DFT results

Q: What does GGA-PBE give for willemite-II Si₃N₄?
A: The lattice constant a is 6.492 Å, the density is 3.406 g/cm³, the mean distance to the nearest neighbour is 1.757 Å and the mean distance from Si to its 4 nearest neighbours is 1.757 Å.
Experimentally, Si3N4 (phase not stated) has a density of 3190 kg/m³, or 3.19 g/cm³ (298 K).

Task: estimate the GGA-PBEsol result for HfZr₂N₃ (No. 164).
Answer: lattice constant a 3.201 Å, lattice constant c 7.877 Å, density 9.574 g/cm³, mean distance to the nearest neighbour 2.251 Å and shortest distance between two atoms 2.237 Å

Q: What does GGA-PBE give for HfZrC₂ (No. 166) (under +1% of biaxial strain in the (0001) plane ({111} on the underlying cubic axes))?
A: The lattice constant a is 3.342 Å and the lattice constant c is 32.25 Å.

Q: What does r²SCAN give for a Bi_Sb center in La₂Sb (No. 139) (1 in 10)?
A: The lattice constant a is 4.659 Å, the lattice constant c is 18.33 Å, the mean distance from the doped site to its 9 nearest neighbours is 3.442 Å and the change in volume per atom is 0.371 %.

Task: estimate the GGA-PBEsol result for a Sb_Si center (site 6 of 9) in GeSi₃ (No. 8) (1 in 18).
Answer: lattice constant a 20.27 Å, lattice constant b 3.909 Å, lattice constant c 6.770 Å, mean distance from the doped site to its 4 nearest neighbours 2.581 Å and change in volume per atom 2.039 %

Task: estimate the rev-vdW-DF2 result for W₂Mo₂Se₃Te₅ (No. 156).
Answer: lattice constant a 3.448 Å and lattice constant c 27.36 Å

Q: What does GGA-PBEsol give for Sn substituting for Sb (site 1 of 2) in LaSb2FeO6 (R3) (1 in 6)?
A: The lattice constant a is 5.824 Å, the mean distance from the doped site to its 3 nearest neighbours is 2.431 Å and the change in volume per atom is -3.199 %.

Task: estimate the GGA-PBEsol result for MgCd₂S₂Se (No. 8) (under -2.4% of biaxial strain in the (11-20) plane (on the ordered crystal's own axes)).
Answer: lattice constant a 7.006 Å, lattice constant b 4.249 Å and lattice constant c 9.888 Å

Task: estimate the PBE+D3(BJ) result for a Fe_Ga center (site 1 of 3) in InGa₃Te₄ (No. 156) (1 in 12).
Answer: lattice constant a 4.144 Å, lattice constant c 16.45 Å, mean distance from the doped site to its 4 nearest neighbours 2.559 Å and change in volume per atom -1.241 %

Q: What does DFT-LDA give for a N_O center (site 2 of 3) in thortveitite-type In₂Si₂O₇ (14.3% N)?
A: The lattice constant a is 6.595 Å, the lattice constant b is 8.612 Å, the lattice constant c is 4.753 Å, the mean distance from the doped site to its 2 nearest neighbours is 1.664 Å and the change in volume per atom is 1.857 %.

Q: What does GGA-PBE give for a F_O center (site 4 of 4) in Mg₄Zn₃O₇ (No. 12) (1 in 21)?
A: The lattice constant a is 9.725 Å, the lattice constant b is 4.314 Å, the lattice constant c is 6.779 Å, the mean distance from the doped site to its 6 nearest neighbours is 2.284 Å and the change in volume per atom is 2.266 %.

Task: estimate the GGA-PBE result for L12 Cu3Au (Pm-3m).
Answer: lattice constant a 3.795 Å, density 11.77 g/cm³, mean distance to the nearest neighbour 2.684 Å and shortest distance between two atoms 2.684 Å
In the lab, Cu3Au (Pm-3m) shows a = 3.74 Å (ordered cubic).

Task: estimate the r²SCAN result for Si substituting for Ga in A15 Mo3Ga (Pm-3n) (1 in 8).
Answer: lattice constant a 4.938 Å, mean distance from the doped site to its 12 nearest neighbours 2.742 Å and change in volume per atom -0.434 %

Task: estimate the GGA-PBE result for WC-type NbN (No. 187).
Answer: lattice constant a 2.960 Å, lattice constant c 2.881 Å, density 8.123 g/cm³, mean distance to the nearest neighbour 2.235 Å and shortest distance between two atoms 2.235 Å
Experiment gives it a = 2.95 Å (WC type, Nb-rich limit of homogeneity range). Experiment gives NbN (phase not stated) a density of 8.4 g/cm³ (298 K).

Task: estimate the GGA-PBEsol result for Si3C2Ge (C2).
Answer: lattice constant a 10.43 Å, lattice constant b 4.723 Å, lattice constant c 6.772 Å, density 3.776 g/cm³, mean distance to the nearest neighbour 1.986 Å and β of the conventional cell 107.5 °

Task: estimate the GGA-PBE result for Ni₂SiO₄ spinel.
Answer: lattice constant a 8.137 Å
As measured, it has a = 8.02 Å (spinel, high-pressure form).

Task: estimate the GGA-PBEsol result for Bi2AlGaO6 (R3).
Answer: lattice constant a 5.439 Å, lattice constant c 13.44 Å, density 8.838 g/cm³, mean distance to the nearest neighbour 1.997 Å and mean distance from Bi to its 6 nearest neighbours 2.398 Å

Task: estimate the PBE+D3(BJ) result for a Si_In center (site 2 of 3) in In₃GaSe₃S (No. 156) (1 in 12).
Answer: lattice constant a 3.913 Å, lattice constant c 16.15 Å, mean distance from the doped site to its 4 nearest neighbours 2.440 Å and change in volume per atom -1.075 %

Q: What does GGA-PBEsol give for GaIn₃As₄ (No. 25)?
A: The lattice constant a is 4.223 Å, the lattice constant b is 8.476 Å, the lattice constant c is 5.987 Å, the density is 5.532 g/cm³, the mean distance to the nearest neighbour is 2.548 Å and the mean distance from As to its 4 nearest neighbours is 2.593 Å.

Q: What does GGA-PBEsol give for an ultrathin sheet of HfTeS?
A: The lattice constant a is 6.468 Å, the lattice constant b is 11.30 Å, the mean distance to the nearest neighbour is 2.627 Å, the height between the outermost atoms is 3.689 Å and the mean distance from Te to its 3 nearest neighbours is 2.878 Å.

Task: estimate the GGA-PBEsol result for tetragonal MoB.
Answer: lattice constant a 3.104 Å, lattice constant c 16.90 Å, density 8.711 g/cm³, mean distance to the nearest neighbour 2.084 Å and shortest distance between two atoms 1.864 Å
Measurements on it find a = 3.105 Å (MoB type, tetragonal) and a density of 8.8 g/cm³ (α).

Q: What does r²SCAN give for InGaAlAs₃ (No. 44)?
A: The lattice constant a is 4.105 Å, the lattice constant b is 4.111 Å and the lattice constant c is 17.48 Å.

Task: estimate the PBE+D3(BJ) result for a P_Se center (site 1 of 2) in W₃MoS₄Se₄ (No. 187) (25% P).
Answer: lattice constant a 3.202 Å, lattice constant c 24.52 Å, mean distance from the doped site to its 3 nearest neighbours 2.417 Å and change in volume per atom -1.999 %

Q: What does GGA-PBEsol give for VCoCu (No. 44)?
A: The lattice constant a is 2.542 Å, the lattice constant b is 3.500 Å, the lattice constant c is 7.580 Å, the density is 8.539 g/cm³, the mean distance to the nearest neighbour is 2.475 Å and the shortest distance between two atoms is 2.470 Å.

Q: What does GGA-PBEsol give for a Ge_As center (site 1 of 4) in Ga₃PAs₂ (No. 8) (1 in 8)?
A: The lattice constant a is 20.65 Å, the lattice constant b is 3.938 Å, the lattice constant c is 6.817 Å, the mean distance from the doped site to its 4 nearest neighbours is 2.423 Å and the change in volume per atom is 0.064 %.

Task: estimate the GGA-PBEsol result for MoN (No. 38) (under -3% of biaxial strain in the (10-10) plane).
Answer: lattice constant a 2.741 Å, lattice constant b 2.759 Å and lattice constant c 5.035 Å

Q: What does GGA-PBE give for Ni3Al2Sb2 (Cm)?
A: The lattice constant a is 11.75 Å, the lattice constant b is 3.943 Å, the lattice constant c is 5.101 Å, the density is 6.902 g/cm³, the mean distance to the nearest neighbour is 2.502 Å and the β of the conventional cell is 105.4 °.

Task: estimate the GGA-PBEsol result for a Se_Sb center in Al₃SbAs₂ (No. 44) (1 in 5).
Answer: lattice constant a 4.106 Å, lattice constant b 12.37 Å, lattice constant c 5.787 Å, mean distance from the doped site to its 4 nearest neighbours 2.572 Å and change in volume per atom -1.612 %

Q: What does PBE+D3(BJ) give for an As_O center (next to 3 W) in WVO₄ (No. 187) (1 in 16)?
A: The lattice constant a is 2.813 Å, the lattice constant c is 10.20 Å, the mean distance from the doped site to its 3 nearest neighbours is 2.562 Å and the change in volume per atom is 5.850 %.

Q: What does GGA-PBEsol give for Al substituting for Ni (next to 3 As and 3 Se) in Ni4As3Se5 (R3) (1 in 8)?
A: The lattice constant a is 8.267 Å, the lattice constant c is 10.14 Å, the mean distance from the doped site to its 6 nearest neighbours is 2.541 Å and the change in volume per atom is 2.716 %.

Q: What does rev-vdW-DF2 give for Ge₂SSe (No. 26)?
A: The lattice constant a is 3.787 Å, the lattice constant b is 4.356 Å, the lattice constant c is 10.82 Å, the density is 4.769 g/cm³, the mean distance to the nearest neighbour is 2.486 Å and the mean spacing of the layers is 5.410 Å.

Q: What does r²SCAN give for Na₃SbSeS₃ (No. 160)?
A: The lattice constant a is 10.08 Å and the lattice constant c is 6.559 Å.